r2SCAN+rVV10 predicts that rhombohedral gallium selenide Ga₇Se₁₀ (space group R32) has an electron mass (in the ab plane) of 0.80 m_e and an electron mass (along c) of 0.63 m_e.